Formula, Symmetry, System, Functional, Remark, Result, measured
HgZn3S4, P-4m2, "Cu substituting for Hg, under +1.2% of biaxial strain in the (001) plane (on the ordered crystal's own axes), 1 in 4", DFT-LDA, -, calculated largest energy gap near the Fermi level 1.333 eV; calculated energy gap between occupied and unoccupied states 0.000 eV, -
AlAs, -, "(10-10)-oriented film, ≈14-Å-thick layer", DFT (PBEsol), -, lattice parameter along the a axis 4.009 Å; length of lattice vector b 6.598 Å; ⟨d_NN⟩ 2.433 Å; thickness t measured between outermost atomic centres 12.08 Å, -
monoclinic Cu3Al2(0 0 1) surface, "C2/m, No. 12", 5.2 Å thin film, DFT (PBEsol), -, surface energy 1.63 J/m2, -
InAlS3, P63/mmc, "neutral S vacancy (3-fold site), 30-atom cell", PBE+D3, -, calculated largest energy gap near the Fermi level 0.838 eV; calculated energy gap between occupied and unoccupied states 0.838 eV, -
Sc3Al2N5, C2/m, "(100) surface, 4.4 Å film", r2SCAN meta-GGA, -, ⟨d_NN⟩ 1.949 Å; vertical distance between the film's topmost and bottommost nuclei 3.199 Å; shortest interatomic distance 1.823 Å, -
monoclinic LaScNb2O8, "Cm, No. 8", -, DFT (PBEsol), -, ρ 5.208 g/cc; ⟨d_NN⟩ 1.966 Å; lattice parameter along the a axis 14.91 Å; length of lattice vector b 3.877 Å; unit-cell parameter c 5.504 Å; conventional-cell β 94.16 degrees, -
rhombohedral VTiCN, "R3m, No. 160", "Fe_Ti, 1/7 substitution", PET-OMat-S (machine-learned potential), -, energy of substitution 3.58 eV, -
orthorhombic ordered Sn0.5Ge0.5O2(0 1 0) surface, "Cmmm, No. 65", 6.6 Å thin film, BLYP, -, EA 6.13 eV, -
monoclinic ZrO2, "P21/c, No. 14", "Va_O^{×} (3-fold site), supercell of 24 atoms, under zirconium-rich conditions", DFT (PBEsol), doubtful: it includes the strain energy of another functional's geometry, E_form 1.04 eV, -
β-Si3N4(0001) surface, -, 7.3 Å thin film, DFT (PBEsol), -, surface energy 2.91 J/m2, Si3N4 (phase not stated): mean surface energy = 1.8 J/m² (clean powder surface)
NaTl-type LiAl, -, "Ag_Li, 1/16 substitution", r2SCAN+D4, -, energy of substitution 0.52 eV, -
rhombohedral ordered Cd0.2Zn0.8Se(11-20) surface, "R3m, No. 160", 4.0 Å thin film, SCAN, doubtful: it includes the strain energy of another functional's geometry, surface energy 0.32 J/m2, -
orthorhombic Zr2BC2, "Fmmm, No. 69", -, r2SCAN meta-GGA, -, volume 12.1 Å³ per atom, -
monoclinic Zn3Al5, "P2/m, No. 10", "Ga_Zn (next to 8 Al and 4 Zn), 1/12 substitution", DFT (PBEsol), "doubtful: the k-mesh, or the interpolation on it, may be too coarse", N(E) within ~0.4 eV of E_F 0.335 states/eV per atom, -
As2Se3, C2/m, -, PBE+D3(BJ), -, calculated band gap 0.51 eV, As2Se3 (amorphous): optical gap = 1.76 eV (Tauc plot)
monoclinic VMoNi4(1 1 0) surface, "C2/m, No. 12", 9.8 Å thin film, DFT-LDA, -, N(E) within ~0.2 eV of E_F 1.013 states/eV per atom, -
monoclinic Al2InGa3Sb6, "Cm, No. 8", "In_Sb^{×} (site 3 of 4), supercell size: 36 atoms", r2SCAN meta-GGA, -, mean outward displacement of first-shell atoms from the defect site -0.011 Å; maximum host-atom displacement 0.072 Å, -
monoclinic ordered Ga0.5Al0.5Sb(0 1 0) surface, "Cm, No. 8", 8.4 Å thin film, DFT (PBE), -, N(E) within ~0.2 eV of E_F 0.443 states/eV per atom, -
rhombohedral PbHgS2, "R3m, No. 160", -, HSE06@PBE, -, calculated largest energy gap near the Fermi level 1.556 eV; calculated energy gap between occupied and unoccupied states 1.556 eV, -
TiPtNiAl3, Amm2, "(010) surface, 3.9 Å film", r2SCAN meta-GGA, -, N(E) within ~0.2 eV of E_F 0.687 states/eV per atom, -
monoclinic Mo3SSe5, "Cm, No. 8", "two-dimensional structure, 1L", PBE+D3(BJ), -, calculated band gap 1.60 eV, -
tetragonal RbLiS, "P4/nmm, No. 129", "Cl_S, 1/8 substitution", r2SCAN meta-GGA, -, calculated largest energy gap near the Fermi level 1.215 eV; calculated energy gap between occupied and unoccupied states 0.000 eV, -
trigonal ordered Mg0.5Cd0.25Zn0.25O, "P3m1, No. 156", "Zn_i^{×}, supercell size: 32 atoms", HSE06+D4, doubtful, calculated largest energy gap near the Fermi level 1.283 eV, -
tetragonal NbFeZn2(1 1 0) surface, "P4/mmm, No. 123", 7.7 Å thin film, DFT (PBE), -, magnetic moment per atom 0.60 μB per atom, -